1. Y-Pt-Zn compound YPt12Zn3 (Im-3m): r²SCAN modulus of rigidity 69 GPa, Young's modulus of elasticity 187 GPa
2. lanthanum nickel oxide La2NiO4 (Cmce): r²SCAN+U+rVV10 modulus of rigidity 72 GPa, Young's modulus of elasticity 186 GPa